Computed values

compound  space group  system  theory  remark  ΔE_f [eV]
hexagonal MoSe₂Te₂W  P-6m2  neutral Se on the W site (SeW), 24-atom cell, μ_i = μ_i(pure element)  optB88-vdW  doubtful: it includes the strain energy of another functional's geometry  3.66
trigonal Be₃CS  P3m1  neutral O interstitial (Oᵢ), (0001) biaxial strain ε = -1.2% (indexed on the ordered crystal's axes), 35 atoms per cell, elemental reference states  PBE+D3  doubtful: it includes the strain energy of another functional's geometry  -1.84